DFT results

| Crystal | Case | Functional | Remark | Result |
|---|---|---|---|---|
| a-InGaO (In:Ga = 1:5) | Ga atom (bonded to 4 O; 3.55 Å from the defect) at an O vacancy (charge +2; the missing O was bonded to 3 Ga; nearest metals Ga at 2.1 Å, Ga at 2.6 Å, Ga at 2.7 Å, Ga at 3.1 Å and Ga at 3.4 Å) | LAK on r²SCAN geometries | such values missed their lab check; a learned potential made the glass; includes a lasting rearrangement of the glass | quadrupole coupling C_Q of ⁷¹Ga -18.3 MHz |
| the reaction MoCp2* + O* → Mo(cyclo[CCHCHCHCH])(Cp)* + OH* on Mo(321) | - | rev-vdW-DF2 | the barrier may be far too high, as the path may not begin at the reactant's lowest pose | C-H distance in the transition state (breaking bond) 1.51 Å; H-O distance in the transition state (forming bond) 1.25 Å; magnitude of the transition state's imaginary frequency (rigid slab) 1545 cm-1; net Bader charge on the adsorbate in the transition state -2.91 e; zero-point correction to the forward barrier -0.23 eV |
| silicon | hafnium in an interstitial position (Hf$_{i}$), lowest-energy state along the hop path | GGA-PBEsol | the same calculation in r2SCAN missed its lab check | relaxation volume (charge +1, Fermi level at the valence band top) 12.2 Å³; relaxation volume (charge +1, Fermi level at the conduction band bottom) 9.2 Å³ |
| rutile phase of TiO$_{2}$ | (110) film at +2% biaxial strain, space group Ima2 | GGA-PBEsol | not checked against measurements | calculated band gap 1.95 eV |
| EtOH adsorbed on chlorinated monoclinic HfO2(-111), with 2.3 terminal Cl and 6.9 bridging Cl per nm² | adsorbed without dissociation, 0.76/nm² | r²SCAN+rVV10 | not checked against measurements | adsorption energy (negative if bound) -0.61 eV |
| formation of CH$_{3}$C* and adsorbed atomic carbon from CH$_{3}$CC* on Al-terminated gamma-TiAl(110) | - | harmonic transition-state theory on r²SCAN+rVV10//rev-vdW-DF2 | the same calculation in rev-vdW-DF2 missed its lab check on barriers; the slab's lower magnetic state isn't used | log10 of the forward rate constant in s⁻¹ (200 °C) -0.1; log10 of the forward rate constant in s⁻¹ (300 °C) 2.2; log10 of the forward rate constant in s⁻¹ (400 °C) 3.8; log10 of the backward rate constant in s⁻¹ (300 °C, per site at unit coverages) 1.2 |
| Ti_4 cluster on monolayer MoS$_{2}$ | lowest-energy structure found, unreacted with the surface | HSE06+D3(BJ)//r²SCAN+rVV10 | the same calculation in r2SCAN+rVV10 missed its lab check; rests on an intact structure that is metastable against reacting with the surface | binding energy per atom against isolated adatoms (positive if bound) 0.90 eV; binding energy per atom against free atoms (positive if bound) 3.31 eV; energy to split into adsorbed clusters of 2 and 2 atoms 1.85 eV |
| Cl-terminated Ge(001)-(2×1) | reaction GeH4(g) + Cl* → H* + GeH3Cl(g) (exchange with a surface group; the two bonds swap partners) at a surface Ge atom, 2.56 nm² slab cell | rev-vdW-DF2//r²SCAN+rVV10 | not checked against measurements | activation barrier (from the adsorbed state) 1.13 eV; transition-state energy (relative to the separated reactants) 1.02 eV; reverse barrier (from the adsorbed products) 1.14 eV; overall barrier (largest rise from any state to a later one, desorption included) 1.13 eV |
| CH$_{3}$CCHCCH$_{3}$ on the mixed aluminum/iridium-terminated IrAl (110) surface | - | rev-vdW-DF2 | - | shortest bond from adsorbate C to surface Ir 2.02 Å; longest C-C bond length within the adsorbate 1.51 Å |
| LaF3(0001) | reaction La* + 3 F* + 3 CH4(g) → La vacancy + La(CH3)3(g) + 3 HF(g) at a top La atom (originally bonded to 9 F), 1.33 nm² cell | r²SCAN+rVV10 | this method missed its lab check on which materials etch | overall reaction energy per atom removed 14.88 eV |
| AlH$_{3}$(N(CH$_{3}$)$_{3}$)(ads) on Ni(111) | - | detailed balance with unit sticking on RPBE//rev-vdW-DF2 | the same calculation in rev-vdW-DF2 missed its lab check on binding energies | log10 of the desorption rate constant in s⁻¹ (200 °C) -1.1; log10 of the desorption rate constant in s⁻¹ (300 °C) 2.0; log10 of the desorption rate constant in s⁻¹ (400 °C) 4.2 |
| dissociative ionization of gaseous BH$_{3}$(PH$_{3}$) by electron impact to give BH$_{3}$ + PH$_{3}$⁺ + 2 e⁻ | - | CCSD(T)//ωB97X-D3(BJ) | not checked against measurements | thermochemical threshold energy at 0 K 10.71 eV |
| isolated neutral Pd–Au atom pair | lowest state found, impact parameter b = 0, vs. E$_{cm}$ | scalar-relativistic ωB97M-V | not checked against measurements | distance of closest approach (at 1 eV) 2.039 Å; distance of closest approach (at 3 eV) 1.928 Å; distance of closest approach (at 10 eV) 1.736 Å; distance of closest approach (at 30 eV) 1.510 Å; distance of closest approach (at 100 eV) 1.236 Å; distance of closest approach (at 300 eV) 0.985 Å |
| non-crystalline InGaZnO$_{4}$ formed by cooling at 270 kelvin per picosecond | In atom (neighbours O at 2.07, 2.07, 2.07, 2.18 and 2.25 Å; nearest metal Ga at 2.96 Å; 6.23 Å from the defect) at an O vacancy holding one H (charge 0; as H on metal; the missing O was bonded to 2 In and 2 Zn; nearest metals Zn at 1.7 Å, Zn at 1.7 Å, In at 2.7 Å, Ga at 3.0 Å and In at 3.2 Å) | r²SCAN | not checked against measurements; a learned potential made the glass; the structure isn't a minimum in HSE06; it may ionize in a larger cell; this method's Ga and In couplings were 30 to 70% too small in two measured radicals; the isotropic part lacks core polarization; this form is never the stable one in HSE06 | isotropic ¹¹⁵In hyperfine coupling 88.4 MHz; principal ¹¹⁵In hyperfine value (smallest in size) 86.1 MHz; principal ¹¹⁵In hyperfine value (middle in size) 86.6 MHz; principal ¹¹⁵In hyperfine value (largest in size) 92.6 MHz |
| Al-substituted rutile TiO$_{2}$ (12-f.u. supercell, 2 Al_Ti, 1 oxygen vacancy) | single quasirandom supercell with P1 symmetry at zero stress | r²SCAN+rVV10 | not checked against measurements | effective coordination number of Al 4.9; largest displacement of Al from its ideal site 0.37 Å; largest displacement of O from its ideal site 0.20 Å |
| InGaZnO$_{4}$:Ti (R3m, 25% substitution on the Zn site, [Ti] = 3.1×10²¹ cm⁻³) | crystalline, Ga and Zn in distinct layers, ordered neutral dopants, lattice constants fixed at pristine r2SCAN values, SOC neglected | TASK on r²SCAN geometries | not checked against measurements; dopant states pin the Fermi level, so the carrier count is an estimate | magnetic moment per dopant 1.23 μB; magnetic moment on Ti 1.13 μB; magnetic moment on Ti's neighbors -0.14 μB |
| pseudomorphic zinc on tungsten (110) | - | r²SCAN+rVV10 | - | lower principal misfit strain (positive if stretched) (against its own hcp (0001)) -0.5 %; higher principal misfit strain (positive if stretched) (against its own hcp (0001)) 21.9 %; biaxial misfit strain (positive if stretched) (against bcc (110) at the same volume per atom) 3.6 % |
| CF$_{4}$ on W(110) precovered with 0.5 ML O in threefold hollow sites, (2×1) cell | adsorbed without dissociation, 0.88/nm² | rev-vdW-DF2 | not checked against measurements | adsorption energy (negative if bound) -0.17 eV |
| single Ti-for-Co substitution 3.8 Å under the terminating Si plane of CoSi$_{2}$(111) | - | rev-vdW-DF2 | this method missed its lab check on pure metals; the thin clean slab is slightly more stable with its upper planes slid; metastable, as the impurity lies lower away from the site | substitution energy (Ti taken from solid Ti, Co returned to ferromagnetic solid Co) 1.67 eV |
| gaseous YCl3(C2H4) | name: trichloro(ethylene)yttrium | B2GP-PLYP-D3(BJ)//ωB97X-D3(BJ) | not checked against measurements; DFT may falsely share the charge between the ion's pieces | adiabatic ionization energy (the cation is in loosely held pieces) 10.07 eV |
| the gas-phase ion-pair formation e⁻ + Al(SiMe3)Cl → AlCl⁻ + SiMe3⁺ + e⁻ | - | CCSD(T)//ωB97X-D3(BJ) | not checked against measurements | thermochemical threshold energy at 0 K 7.17 eV |
| the reaction SiH3CH2CHCH2* → CH2CHCH2* + SiH3* on Si-terminated PtSi(011) (axes b < a < c) | - | RPBE//rev-vdW-DF2 | not checked against measurements | reaction energy (each species adsorbed separately) -0.48 eV |
| free-standing (0001) film of 4 cation layers cut from layered hexagonal (P63/mmc) GaN | Miller indices referred to a 3.3 × 3.3 × 4.7 Å cell, clean surface | HSE06 on r²SCAN+rVV10 geometries | this method missed its lab check; the k-mesh can miss a band edge | ionisation energy (from the bulk band edge, face with the higher vacuum level) 5.33 eV; ionisation energy (from the bulk band edge, face with the lower vacuum level) 5.30 eV |
| gas-phase reaction IrF5 + NH3 → IrF4(NH2) + HF | - | PBE0-D3(BJ) | not checked against measurements; a ground state's spin is unsure | reaction enthalpy at 298 K -127.2 kJ/mol; reaction entropy at 298 K and 1 bar -28 J/(mol K) |